Calculated properties

r²SCAN+rVV10 predicts that a short-circuited capacitor of orthorhombic Pca2_1 Hf0.5Zr0.5O2(001) with ZrN(001) electrodes (8 cation planes thick, ordered alloy, rock-salt ZrN strained to fit the film, abrupt single-domain model, polarization counted from cubic fluorite, at the interface that the polarization points away from) (remark: not checked against measurements; the film reconstructed here) has a Hf(film)–N(electrode) contacts per unit interface area of 1.9 per nm², a shortest contact distance between film Hf and electrode N atoms of 2.67 Å, a mean separation of film Hf and electrode N atoms in contact across the interface of 2.67 Å, a surface density of atomic contacts between the film's zirconium and the electrode's zirconium of 11.4 per nm², a min. Zr–Zr contact length, film to electrode of 3.35 Å and a ⟨d⟩ of Zr(film)–Zr(electrode) contacts of 3.54 Å.